{"formula": "α-cristobalite SiO2(101) with 4.9 single silanols per nm²", "case": "band of the Si-O stretch of OH bonded to Si (mixed with the motion of the slab's own bonds; 3 modes per cell) at the reacting site before the step Hf-O-H* + ZnEt2 → Hf-O-ZnEt* + C2H6 (earlier: HfCl4 binds at O-H and loses Cl as HCl, then H2O replaces the grafted group's Cl with OH, releasing HCl (three times)), 1.6 nm² cell", "xc": "DFT-PBEsol", "remark": "such values missed their lab check in r2SCAN+rVV10", "ω_harm (intensity-weighted mean) [cm⁻¹]": 944}
{"formula": "gaseous HfMe3", "case": "name: trimethylhafnium", "xc": "G0W0@ωB97X-D3(BJ)//ωB97X-D3(BJ)", "remark": "not checked against measurements", "binding energy of the occupied level numbered 7 from the HOMO, degenerate sets counted once [eV]": 39.6}
{"formula": "monoclinic HfO2", "case": "iron interstitial (Fe_i), net magnetization 3 μB (q = +3), 4 μB (q = +2)", "xc": "HISS", "remark": "a lower electronic state was found; the host also self-traps holes; such barriers missed their lab check, and real ones can be far lower", "classical thermal barrier for hole capture from the 1D configuration-coordinate model, starting charge state +2 [eV]": 0.09, "Marcus activation energy for hole capture by the defect in charge state +2 [eV]": 0.07}
{"formula": "an antiparallel bilayer of CdI2-type ZnBr2 on SnS2 in AbC CbA stacking", "case": "sites lettered from the bottom, anions in capitals, strained to a common lattice", "xc": "rev-vdW-DF2", "remark": "not checked against measurements", "ΔV (top vacuum − bottom vacuum) [mV]": 25.3}
{"formula": "In-Ga-Zn oxide (amorphous, 5:1:3 metal atomic ratio)", "case": "O atom (of those within 4 Å) whose 1s level changes most at interstitial H (charge -1)", "xc": "LAK on r²SCAN geometries", "remark": "such values missed their lab check; a learned potential made the glass; some sites include a lasting rearrangement of the glass; most sites probably have a lower form", "mean magnitude of the ¹⁷O quadrupolar coupling constant C_Q over the 3 sites coordinated by 3 In and 1 Zn [MHz]": 2.05, "⟨abs(C_Q)⟩ of ¹⁷O over 3 sites bonded to 1 In, 1 Ga and 2 Zn [MHz]": 2.25}
{"formula": "H loss from AlH(CH3)2* to give Al(CH3)2* and H* on the Al-terminated (001) facet of θ-CuAl2 already covered by 9.6 Cl adatoms per nm²", "case": "1.46 nm² of surface per periodic cell", "xc": "rev-vdW-DF2", "remark": "this method missed its lab check on clean surfaces' barriers; the layer has a lower arrangement that the search missed; the surface itself rearranges; the layer rearranges into a higher form than its reference, and a lower one may exist; may include a further rebuilding of the surface; it binds differently on the clean surface", "difference in gas-referenced transition-state energy between the covered and clean surfaces (covered − clean) [eV]": 0.13}
{"formula": "Ru(0001) (clean)", "case": "band of the bend of CH bonded to two C and Ru (mixed with the C-C stretch of CH bonded to two C and Ru; the highest in wavenumber of 7 such; one mode per cell) at the reacting site after the step C5H5* → C5H4* + H* (earlier: Cp is adsorbed alone), cell covering 1.0 square nanometres", "xc": "DFT-PBEsol", "remark": "not checked against measurements; the product may have lower forms", "surface-normal component of the infrared intensity per cell [km/mol]": 0.0}
{"formula": "W(110) slab with a p(2×1) array of O adatoms in threefold-coordinated hollows (½ monolayer)", "case": "surface W atom (bonded to H, O and 10 W, and to Si of the adsorbate; 1.1 Å below the adsorbate-free surface's top heavy atom) beside the adsorbed product of the step SiH3(NiPr2) → SiH3* + NiPr2*, adsorption density 0.88 nm⁻²", "xc": "RPBE ΔSCF on r²SCAN+rVV10 geometries", "remark": "its lab check passed, but had no case like this; the product may have lower forms", "E_B(W 4f7/2) (E_F = 0, calibrated to one experimental line) [eV]": 31.49, "W 4f7/2 binding energy shift relative to the substrate peak [eV]": 0.10}
{"formula": "TaN", "sg": "P-62m", "case": "cleavage on the (0001) plane, ε-phase structure, a cut that shares one atomic plane's atoms between the two sides, with N outermost on one side and Ta and N on the other", "xc": "DFT-r2SCAN", "remark": "r2SCAN probably overstates the clean faces' magnetism; this cut was chosen for its relaxed work, and a flat one may break fewer bonds", "traction at a rigid opening displacement of 1.05 Å [GPa]": 39.9, "traction at a rigid opening displacement of 1.4 Å [GPa]": 21.0, "traction at a rigid opening displacement of 1.9 Å [GPa]": 12.1, "traction at a rigid opening displacement of 2.6 Å [GPa]": 6.27, "traction at a rigid opening displacement of 3.6 Å [GPa]": 1.95}
{"formula": "F GB diffusion in fcc Ir (along the Σ3(112)[1-10] STGB)", "xc": "DFT-r2SCAN", "remark": "this method missed its lab check", "migration energy of the F–vacancy pair on Ir sites along [1-10] [eV]": 1.84, "migration energy of the F–vacancy pair on Ir sites along [11-1] [eV]": 2.10, "activation energy for migration of interstitial F along [1-10] [eV]": 0.95, "activation energy for migration of interstitial F along [11-1] [eV]": 2.64}
{"formula": "the transition state of the gas-phase abstraction Rh(Me-amd)(CO)2 + Br → Rh(CH3NC(CH2)NCH3)(CO)2 + HBr", "case": "doublet path; Me-amd: N,N'-dimethylacetamidinate", "xc": "ωB97X-D3(BJ)", "imaginary frequency magnitude [cm⁻¹]": 474, "Hirshfeld partial charge summed over the first reactant's atoms [e]": 0.14, "summed atomic spin populations Σρ_spin of the reactant 1 fragment": 0.73}
{"formula": "polar orthorhombic (Pca21) ZrO2 with S on 1.56% of the anion sites", "case": "stress-free, Zr32O63S cell, lowest unconstrained path found for polarization reversal in 32 formula units", "xc": "DFT-r2SCAN", "remark": "not checked against measurements; its saddle is one of uniform reversal", "ferroelectric switching energy barrier [meV per formula unit]": 41.1}